Calculated properties

We ran DFT (PBE) on FeB-type manganese monoboride (+1% axial strain in the [100] direction) and found that its density of states within about 0.2 eV of the Fermi energy is 0.498 states/eV per atom, its spin polarisation in the vicinity of the Fermi level is 28.49 %, its largest atomic spin magnetic moment is 1.954 μB, its total energy per atom referenced to zero strain is 0.737 meV/atom and its longitudinal stress in uniaxial tension (+) or compression (−) is 3.029 GPa.

When GeSi₃C₃Sn (space group No. 6) (under biaxial strain of -2.4% in the (010) plane) is calculated with DFT (LDA), the density of states within about 0.2 eV of the Fermi energy is 0.049 states/eV per atom, the total energy per atom referenced to zero strain is 16.54 meV/atom and the mean in-plane stress (negative in compression) is -8.428 GPa.

We ran r2SCAN+rVV10 on HfCoSi (space group No. 216) and found that its density of states within about 0.2 eV of the Fermi energy is 0.860 states/eV per atom, its Fermi-surface average of vF is 2.353 10⁵ m/s, its spin polarisation in the vicinity of the Fermi level is -73.55 % and its largest atomic spin magnetic moment is 0.692 μB.

We ran DFT (PBEsol) on simple cubic elemental bismuth and found that its density of states within about 0.2 eV of the Fermi energy is 0.550 states/eV per atom and its Fermi-surface average of vF is 16.98 10⁵ m/s.